{"formula": "W_Al defect 4.7 Å below the Al(111) surface", "xc": "rev-vdW-DF2", "remark": "this method missed its lab check on pure metals", "formation energy of substitutional W on the Al site (referenced to the elemental solids) [eV]": -0.35}
{"formula": "In in place of one Ru atom 3.9 Å below the stepped Ru(10-15) surface", "xc": "RPBE on rescaled rev-vdW-DF2 geometries", "remark": "the same calculation in rev-vdW-DF2 missed its lab check on pure metals", "substitutional impurity formation energy (μ_In set by gaseous InH3 minus 3/2 H2, μ_Ru by bulk solid Ru) [eV]": -0.73}
{"formula": "Cu_Ir defect 2.2 Å below the Ir(111) surface", "xc": "r2SCAN+rVV10 on rescaled rev-vdW-DF2 geometries", "remark": "the same calculation in rev-vdW-DF2 missed its lab check on pure metals", "formation energy of substitutional Cu on the Ir site (referenced to the elemental solids) [eV]": 0.27, "segregation energy relative to the equivalent site 4.4 Å below the surface (negative if this site is favored) [eV]": -0.35}
{"formula": "O substituting for one Pt atom at a depth of 4.0 Å in Si-terminated PtSi(011)", "case": "shortest axis b, longest axis c, oxygen relaxes out of the lattice site", "xc": "BEEF-vdW on rescaled rev-vdW-DF2 geometries", "remark": "the same calculation in rev-vdW-DF2 missed its lab check on pure metals", "substitution energy of O for Pt (O referenced to gas-phase H2O minus H2, Pt to solid Pt) [eV]": 1.32}